| crystal | space group | case | functional | remark | result |
|---|---|---|---|---|---|
| hexagonal HfPo | P63/mmc, #194 | - | DFT-PBEsol | doubtful | average band velocity magnitude at EF 3.778 10⁵ m/s |
| monoclinic GaAl3AsP2Bi | Cm, #8 | - | vdW-DF2 | - | formation energy from the elements -0.45 eV per atom |
| hexagonal HfAgZn | P-62m, #189 | - | r2SCAN+SOC | - | average DOS within approximately ±0.4 eV of the Fermi level 0.550 states/eV per atom |
| Ba6O5F | C2/m | Cl substituting for O (site 3 of 3), 1 in 15 | vdW-DF3-opt1 | - | average DOS within approximately ±0.4 eV of the Fermi level 0.223 states/eV per atom |
| monoclinic Ag2In2GeSe6 | Cc, #9 | Bi-for-Ge substitution (Bi_{Ge}), substitution level 1/4 | DFT-r2SCAN | - | calculated E_gap (HOMO-LUMO) 0.000 eV |
| monoclinic Pd8Al2Sb | C2/m, #12 | (100) facet, 13.2-Å-thick slab | DFT-r2SCAN | - | vacuum work function 4.51 eV |
| orthorhombic Ru7CoAl8 | Cmmm, #65 | - | DFT-PBEsol | - | average DOS within approximately ±0.4 eV of the Fermi level 0.741 states/eV per atom |
| tetragonal Zr2RuPd | P4/mmm, #123 | neutral Ru antisite on the Zr site (Ru_{Zr}), 32 atoms per supercell, pure elements as reference | PET-OMat-S (machine-learned potential) | - | energy of formation 0.96 eV |
| trigonal AlSiP | P3m1, #156 | Hg-for-Al substitution (Hg_{Al}) (next to 3 P and 1 Si), substitution level 1/18 | DFT (LDA) | - | calculated maximum gap around the Fermi energy 0.849 eV; calculated E_gap (HOMO-LUMO) 0.000 eV |
| monoclinic Ge4HfSnO8 | P2/m, #10 | neutral Ge vacancy (V_{Ge}) (site 2 of 2), 42-atom supercell | DD-RSH-CAM | doubtful: the result may have an error that comes from the set-up or the analysis | largest atomic spin magnetic moment 0.168 Bohr magnetons |
| B2 AlY | - | (110) facet, 12.6-Å-thick slab | DFT-r2SCAN | - | average DOS within approximately ±0.2 eV of the Fermi level 0.455 states/eV per atom |
| monoclinic HfTiVS4Te2 | Cm, #8 | - | r2SCAN+D3(BJ) | - | calculated VBM–CBM gap 0.00 eV |
| monoclinic Ta6SbAs8P3 | Cm, #8 | two widely spaced dopants | DFT-HSE06 | doubtful: it includes the strain energy of another functional's geometry | energy of the pair relative to the two isolated defects -0.048 eV |
| In2GaP3 | Pmn21 | Ge substituting for Ga, 1 in 4 | DFT-r2SCAN | - | lattice constant a 4.122 angstrom; lattice constant b 12.28 angstrom; lattice parameter c 5.693 angstrom; mean distance between the dopant and its 4 nearest neighbours 2.423 angstrom; ΔV/V (per-atom volumes) 0.860 % |
| monoclinic W3Si5C8 | Pm, #6 | Ge-for-C substitution (Ge_{C}) (site 7 of 8), substitution level 1/16 | DFT-r2SCAN | - | average DOS within approximately ±0.4 eV of the Fermi level 0.301 states/eV per atom |
| HfNi2Si2 | I4/mmm | Ga substituting for Ni, 1 in 10 | HSE03 | - | average DOS within approximately ±0.4 eV of the Fermi level 0.308 states/eV per atom |
| tetragonal IrRhGe4 | I41/amd, #141 | (110) facet, 4.2-Å-thick slab | DFT-r2SCAN | - | vacuum work function 4.75 eV |
| PbGaBO4 | Pnma | - | DFT-r2SCAN | - | formation energy from the elements -2.12 eV per atom |
| AlB2P2As | P21 | neutral As-on-P antisite (next to 4 B), 48-atom cell | DFT-HSE06 | - | calculated maximum gap around the Fermi energy 0.938 eV; calculated E_gap (HOMO-LUMO) 0.938 eV |
| tetragonal BaAg2Ge2 | I4/mmm, #139 | Ga-for-Ge substitution (Ga_{Ge}), 25% Ga doping | AM05 | - | average DOS within approximately ±0.4 eV of the Fermi level 0.397 states/eV per atom |
| AgSbH5F | I4mm | - | DFT-r2SCAN | doubtful | calculated VBM–CBM gap 0.00 eV |
| trigonal Co2AgCu3 | P3m1, #156 | - | DFT-r2SCAN | - | average DOS within approximately ±0.4 eV of the Fermi level 0.462 states/eV per atom; spin polarisation of the electronic states near the Fermi level -38.02 %; largest atomic spin magnetic moment 1.938 Bohr magnetons |
| UCoP2 | P4/nmm | (100) surface, 7.3 Å film | optB86b-vdW | - | average DOS within approximately ±0.2 eV of the Fermi level 1.583 states/eV per atom; spin polarisation of the electronic states near the Fermi level 44.68 %; largest atomic spin magnetic moment 1.246 Bohr magnetons |
| hexagonal BaTiBi3 | P63/mmc, #194 | Rb-for-Ba substitution (Rb_{Ba}), substitution level 1/6 | DFT-HSE06 | - | average DOS within approximately ±0.4 eV of the Fermi level 0.497 states/eV per atom |
| Ti2MoGe2Si4 | - | (001) film, about 13 Å thick (on the ordered crystal's own axes), with Sn for the outermost Si | DFT-HSE06 | - | net magnetization 0.18 μB per atom |
| rhombohedral Sr3CoPtO6 | R-3c, #167 | Al-for-Pt substitution (Al_{Pt}), substitution level 1/4 | DFT-PBEsol | - | total magnetic moment per cell 13 Bohr magnetons; largest atomic spin magnetic moment 2.585 Bohr magnetons |
| tetragonal TaNbPt14 | P4/mmm, #123 | neutral Pt vacancy (V_{Pt}) (site 1 of 5), 32-atom supercell | DFT-r2SCAN | - | average DOS within approximately ±0.4 eV of the Fermi level 0.838 states/eV per atom |
| orthorhombic InAlS2 | Ima2, #46 | - | HISS | - | calculated VBM–CBM gap 1.94 eV |
| tetragonal Ni5Cu4 | I4/mmm, #139 | - | DFT-PBEsol | - | bulk modulus 201 GPa |
| rhombohedral SrMgS2O8 | R-3, #148 | neutral O vacancy (V_{O}) (4-fold site), 48 atoms per supercell, pure elements as reference | DFT-HSE06 | - | energy of formation 3.03 eV |
| monoclinic Ta5Se8 | C2/m, #12 | S-for-Se substitution (S_{Se}) (site 1 of 3), substitution level 1/16 | DFT-r2SCAN | - | lattice constant a 12.20 angstrom; lattice constant b 7.286 angstrom; lattice parameter c 8.525 angstrom; mean distance between the dopant and its 4 nearest neighbours 2.660 angstrom; ΔV/V (per-atom volumes) -0.884 % |
| monoclinic LaCuS2 | P21/c, #14 | Se-for-S substitution (Se_{S}) (3-fold site), substitution level 1/16 | PET-OMat-S (machine-learned potential) | - | energy of substitution 0.23 eV |